First-principles data

| Compound | Symmetry | Method | Result |
|---|---|---|---|
| tetragonal TaLiNaCsS4 | I-4 | HSE | volumetric mass density 3.489 g/cm^3; mean nearest-neighbour distance 2.535 angstrom; cell length a 7.045 angstrom; lattice parameter c 9.055 angstrom; average distance from Na to its 4 nearest neighbors 2.911 angstrom; average distance from Li to its 4 nearest neighbors 2.567 angstrom |
| monoclinic In3AlGaBAs6 | Cm | r²SCAN | volumetric mass density 5.251 g/cm^3; mean nearest-neighbour distance 2.379 angstrom; cell length a 21.12 angstrom; lattice constant b 4.030 angstrom; lattice parameter c 6.697 angstrom; conventional unit-cell parameter β 90.04 deg |
| tetragonal AuSbO4 | I-4 | r²SCAN | volumetric mass density 6.968 g/cm^3; mean nearest-neighbour distance 1.921 angstrom; cell length a 6.221 angstrom |
| Ta2Hf2MoP5 | P-6m2 | r²SCAN | volumetric mass density 9.812 g/cm^3; mean nearest-neighbour distance 2.534 angstrom; cell length a 3.372 angstrom; lattice parameter c 16.67 angstrom; average nearest-neighbor distance at the 6-coordinate Hf site 2.631 angstrom |
| rhombohedral CaAg2GeCl6 | R3 | r²SCAN | volumetric mass density 3.565 g/cm^3; mean nearest-neighbour distance 2.656 angstrom; cell length a 6.879 angstrom; lattice parameter c 18.45 angstrom; average nearest-neighbor distance at the 6-coordinate Ge site 2.679 angstrom |
| NaScSeTe | I212121 | GGA-PBEsol | volumetric mass density 3.729 g/cm^3; mean nearest-neighbour distance 2.689 angstrom; cell length a 7.186 angstrom; lattice constant b 7.319 angstrom; lattice parameter c 9.297 angstrom; average nearest-neighbor distance at the 4-coordinate Sc site 2.662 angstrom |
| hexagonal AlW2ZrC2 | P63/mmc | r²SCAN | volumetric mass density 10.80 g/cm^3; mean nearest-neighbour distance 2.268 angstrom; cell length a 3.080 angstrom; lattice parameter c 19.08 angstrom; average nearest-neighbor distance at the 3-coordinate W site 2.131 angstrom |
| cubic Au7Si | Fm-3m | r²SCAN | volumetric mass density 16.88 g/cm^3; mean nearest-neighbour distance 2.903 angstrom; cell length a 8.211 angstrom; average nearest-neighbor distance at the 12-coordinate Au site 2.903 angstrom |